First-principles data

formula, space group, functional, mean atomic volume [Å³/atom]
ZrTaN2, "P-6m2, No. 187", GGA-PBE, 13
ZrWGe2, "Pmmn, No. 59", GGA-PBEsol, 17